Computed values

According to r2SCAN meta-GGA, the (001) surface of K2HgCl4 [C2/m] (13.8 Å film) has a surface energy of 0.14 J/m2.
At the TM level, Ge substituting for Ga (site 1 of 2) in Ga2PbBr6 [R3] (1 in 8) shows a net spin moment of the cell of 0.998 μB and a largest spin moment on one atom of 0.251 μB.
At the r2SCAN+SOC level, Ta3As [I-4] (remark: doubtful: it includes the strain energy of another functional's geometry) shows a formation energy of -0.40 eV/atom.
At the r2SCAN+rVV10 level, Ni₂AgCuIn₈ [P422, No. 89] shows a density of states within about 0.4 eV of the Fermi level of 0.421 states/eV per atom.
At the r2SCAN meta-GGA level, the (100) facet of Hf₂ZrN [Cmmm, No. 65] (film 7.2 angstroms in thickness) shows a mean distance to the nearest neighbour of 2.237 Å, a distance between the film's outermost nuclei of 5.165 Å and a shortest distance between two atoms of 2.185 Å.
At the HSE06 hybrid DFT level, the (100) facet of Pb₃Sn₂Se₂Te₃ [C2/m, No. 12] (film 12.8 angstroms in thickness) shows an electron affinity of 3.87 eV.
At the MGGAC level, a freestanding sheet of VSn₂S₅Se [Cm, No. 8] (1-layer slab) (remark: doubtful) shows an ionization energy of 6.71 eV.
According to r2SCAN+rVV10, TaNi₄Ga [C2/m, No. 12] has a formation energy of -0.29 eV/atom.
At the GGA-PBEsol level, the (101) facet of YAuBi₂ [P4/nmm, No. 129] (film 8.3 angstroms in thickness) shows a mean distance to the nearest neighbour of 2.977 Å, a distance between the film's outermost nuclei of 7.541 Å and a shortest distance between two atoms of 2.827 Å.
According to HSE06 hybrid DFT, neutral Va_Sr in Ba₈Sr₂Ca [P-1, No. 2] (33-atom supercell) has a density of states within about 0.4 eV of the Fermi level of 1.315 states/eV per atom.
According to r2SCAN meta-GGA, the (110) facet of Zr₃Mn₂Zn [P4/mmm, No. 123] (film 6.8 angstroms in thickness) has a density of states within about 0.2 eV of the Fermi level of 0.822 states/eV per atom, a spin polarisation near the Fermi level of -40.13 % and a largest spin moment on one atom of 3.142 μB.
According to vdW-DF2, the (100) facet of CdHg₂SSe₂ [Cmc2₁, No. 36] (film 6.4 angstroms in thickness) has an ionization energy of 6.10 eV.
According to vdW-DF3-opt2, Cl_Br (2-fold site) in KBr₃ [R-3m, No. 166] (1/24 substitution) has a substitution energy of 0.24 eV.
At the r2SCAN meta-GGA level, WMo₃Ru₄ [P-6m2, No. 187] shows a lattice constant a of 2.756 Å, a lattice constant c of 17.73 Å, a density of 12.47 g/cm³, a mean distance to the nearest neighbour of 2.724 Å and a shortest distance between two atoms of 2.719 Å.
According to r2SCAN meta-GGA, Pb₂Sn₂SeTe₃ [C2/m, No. 12] has a volume of 32.2 Å³/atom.
At the HISS level, I_Se (next to 1 Ag and 3 Cr) in Cr₄AgZnSe₈ [I-4m2, No. 119] (1/16 substitution) shows a net spin moment of the cell of 23.1 μB and a largest spin moment on one atom of 3.196 μB.
According to PBEsol+DMFT, the (100) facet of CaMnFeGe₂ [I-4m2, No. 119] (film 7.7 angstroms in thickness) has a largest lasting moment of a d shell in the paramagnet of 3.227 μB and a largest instantaneous moment of a d shell of 3.421 μB.
According to GGA-PBEsol, Ta3MoRh2Co2 [Fmm2] has a density of 13.99 g/cm³, a mean distance to the nearest neighbour of 2.652 Å, a lattice constant a of 5.541 Å, a lattice constant b of 7.453 Å, a lattice constant c of 11.06 Å and a mean distance from Mo to its 12 nearest neighbours of 2.706 Å.
According to GGA-PBEsol, Ag substituting for In in Mg6PtIn2 [P31m] (1 in 12) has a substitution energy of -0.03 eV.
According to evGW0@PBEsol, the (100) surface of Cu2SiSSe2 [Cmc21] (5.7 Å film) has a calculated band gap of 3.15 eV.
According to HISS, neutral Va_Fr in Fr₂LiInCl₆ [Fm-3m, No. 225] (30-atom supercell) (remark: doubtful) has a net spin moment of the cell of 1 μB.
At the r2SCAN+rVV10 level, Fe₄Al₃B₂ [P4/mmm, No. 123] shows a density of states within about 0.4 eV of the Fermi level of 0.416 states/eV per atom.
At the HSE06 hybrid DFT level, Ga_Au (8-fold site) in Sr₃Au₉Ag₂ [C2/m, No. 12] (1/18 substitution) shows a substitution energy of -0.15 eV.
At the optB88-vdW level, Zr₂Ti₄NbN₇ [R-3m, No. 166] shows a density of states within about 0.4 eV of the Fermi level of 0.408 states/eV per atom.